Simulation summary

crystal; system; method; remark; result
gas-phase dissociative electron attachment e⁻ + HfCl(NMe2)2 → Hf(NMe2)2 + Cl⁻; -; PBE0-D3(BJ)//ωB97X-D3(BJ); not checked against measurements; 0 K thermochemical threshold energy 1.79 eV
amorphous oxide with a metal composition of In:Ga:Zn = 1:3:6; "O atom (bonded to 2 Ga and 1 Zn; 3.08 Å from the defect) at an O vacancy (charge 0; the missing O was bonded to 1 In, 1 Ga and 1 Zn; nearest metals Ga at 1.7 Å, In at 1.8 Å, Zn at 2.5 Å, Zn at 3.3 Å and Zn at 3.5 Å)"; HSE06 on r2SCAN geometries; "such values missed their lab check; a learned potential made the glass"; nuclear quadrupole coupling constant C_Q of ¹⁷O 5.53 MHz
amorphous InGaZnO4 quenched at 270 K/ps; "Zn atom (bonded to 4 O; 2.70 Å from the defect) at interstitial H (charge -1; as a hydroxyl; nearest metals Zn at 2.4 Å, Ga at 2.4 Å, Ga at 2.5 Å, In at 2.7 Å and Zn at 2.7 Å)"; DFT (r2SCAN); "such values missed their lab check; a learned potential made the glass; the structure isn't a minimum in HSE06; it may ionize in a larger cell; metals trap two of the electrons, and in HSE06 such forms are almost never as stable as charge +1"; "electric quadrupole interaction constant C_Q(⁶⁷Zn) 15.4 MHz; asymmetry parameter η of the electric field gradient tensor 0.81"
individual Al atom on a free-standing 1H-WSe2 monolayer in which O occupies one Se site of the upper Se plane; -; RPBE on r2SCAN+rVV10 geometries; not checked against measurements; "penetration barrier from above, relative to the landing site 3.16 eV; penetration barrier from below, relative to the landing site 2.55 eV"
the Si vacancy on Rh/Si-terminated MnP-type RhSi(101); top atoms shifted to the lowest form found in the cut's own cell; DFT (r2SCAN); "this method missed its lab check on pure metals' adatoms; a lower path may exist; uses lower magnetic states in which it wasn't relaxed"; "migration energy barrier transverse to [010] 2.74 eV; Arrhenius activation energy for diffusion (formation + migration) at right angles to [010], stoichiometric material at 300 °C 3.62 eV"
magnesium monoxide; N substitutional on O, 1 × 10²⁰ cm⁻³ neutral defects, each with 1 unpaired spin; PBEsol (partly with r2SCAN force constants) + T-matrix and Boltzmann transport; "the same calculation in r2SCAN missed its lab check; leaves out scattering by the defect's spin or reorientation; the change in the bonds probably reaches beyond the atoms calculated; sensitive to a small gap between the defect's levels"; "phonon thermal conductivity degradation (T = 300 K) 16 %; defect-induced thermal resistivity at room temperature 3.5 m K/kW"
Al(CH3CH(CH2)CH3)2(CH2CHCH2) adsorbed on Al/Rh-terminated RhAl(110); -; rev-vdW-DF2; a bond is so stretched that an adsorbate may be little more than its pieces; "shortest interfacial Al–Rh bond, adsorbate Al to surface Rh 2.50 Å; shortest adsorbate-surface Al-Al bond length 2.98 Å; shortest interfacial C–Rh bond, adsorbate C to surface Rh 2.21 Å; r(Al–C) within the adsorbate 2.01 Å; d_max(C-C) within the adsorbate 1.54 Å"
an O vacancy near the interface of SiO2 on Si(001); 3.1 Å into the amorphous SiO2 from interface 2, at a site bonded to 2 Si; hybrid DFT (HSE06); "one site in one model; the defect moves or rebonds away from this site"; "net spin moment, q = +2 0.00 μ_B; shortest Si···Si separation across the vacancy, charge state +2 4.67 Å"